Calculated properties

With r2SCAN molecular dynamics, we obtain for one impact of a neutral 25 eV Ar atom on bare TiN(100) (incident along the normal, on a line that passes 0.63 Å from N at the top and 1.49 Å from Ti 0.2 Å below the top, slab at 0 K, depths below the host's highest atom, negative above it) (remark: one trajectory, not a mean) a kinetic energy carried by the projectile 1.2 fs into the trajectory of 25.03 eV, a kinetic energy carried by the projectile 7.1 fs into the trajectory of 24.98 eV, a kinetic energy carried by the projectile 13 fs into the trajectory of 24.53 eV, a kinetic energy carried by the projectile 19.1 fs into the trajectory of 21.72 eV, a kinetic energy carried by the projectile 26 fs into the trajectory of 12.65 eV and a kinetic energy carried by the projectile 32.6 fs into the trajectory of 4.39 eV. Calculations on one impact of a neutral 25 eV O atom on bare monoclinic HfO2(-111) (incident along the normal, on a line that passes 0.80 Å from O 1.2 Å below the top and 1.59 Å from Hf 1.2 Å below the top, slab at 0 K, depths below the host's highest atom, negative above it) with r2SCAN molecular dynamics (remark: one trajectory, not a mean) yield a kinetic energy carried by the projectile 19.4 fs into the trajectory of 15.01 eV, a kinetic energy carried by the projectile 23.8 fs into the trajectory of 11.83 eV, a kinetic energy carried by the projectile 40.4 fs into the trajectory of 7.48 eV, a kinetic energy carried by the projectile 70.1 fs into the trajectory of 2.16 eV, a kinetic energy carried by the projectile 105.3 fs into the trajectory of 0.31 eV and a kinetic energy carried by the projectile 218.6 fs into the trajectory of 0.00 eV. Calculations on one impact of a neutral 50 eV Ar atom on uncovered alpha-Al2O3(0001) surface (incident along the normal, aimed at a point 0.1 Å from the highest Al atom, on a line that passes 0.10 Å from Al at the top and 1.61 Å from O 0.1 Å below the top, slab at 0 K, depths below the host's highest atom, negative above it) with r2SCAN molecular dynamics (remark: one trajectory, not a mean) yield a kinetic energy carried by the projectile 0.8 fs into the trajectory of 50.03 eV, a kinetic energy carried by the projectile 5 fs into the trajectory of 50.08 eV, a kinetic energy carried by the projectile 9.2 fs into the trajectory of 50.08 eV, a kinetic energy carried by the projectile 13.4 fs into the trajectory of 48.48 eV, a kinetic energy carried by the projectile 18.5 fs into the trajectory of 21.78 eV and a kinetic energy carried by the projectile 19.4 fs into the trajectory of 13.84 eV. Calculations on one impact of a neutral 50 eV Ar atom on clean (100) surface of silicon with buckled dimers in a p(2×2) arrangement (incident at 55° from the normal, on a line that passes 1.52 Å from Si 0.7 Å below the top and 1.34 Å from Si 1.4 Å below the top, slab at 0 K, depths below the host's highest atom, negative above it) with r2SCAN molecular dynamics (remark: one trajectory, not a mean) yield a kinetic energy carried by the projectile 0.8 fs into the trajectory of 49.99 eV, a kinetic energy carried by the projectile 5 fs into the trajectory of 49.96 eV, a kinetic energy carried by the projectile 9.2 fs into the trajectory of 49.92 eV, a kinetic energy carried by the projectile 13.4 fs into the trajectory of 49.92 eV, a kinetic energy carried by the projectile 17.6 fs into the trajectory of 49.95 eV and a kinetic energy carried by the projectile 21.8 fs into the trajectory of 49.84 eV. With r2SCAN molecular dynamics, we obtain for one impact of a neutral 50 eV Ar atom on reconstructed β-Si3N4(0001) surface, free of adsorbates (incident along the normal, aimed at a point 0.1 Å from the highest atom, which is N, on a line that passes 0.10 Å from N at the top and 1.47 Å from Si 0.6 Å below the top, slab at 0 K, depths below the host's highest atom, negative above it) (remark: one trajectory, not a mean) a kinetic energy carried by the projectile 0.8 fs into the trajectory of 50.00 eV, a kinetic energy carried by the projectile 5 fs into the trajectory of 49.77 eV, a kinetic energy carried by the projectile 9.2 fs into the trajectory of 47.84 eV, a kinetic energy carried by the projectile 13.5 fs into the trajectory of 39.29 eV, a kinetic energy carried by the projectile 19.1 fs into the trajectory of 20.83 eV and a kinetic energy carried by the projectile 27.4 fs into the trajectory of 8.00 eV.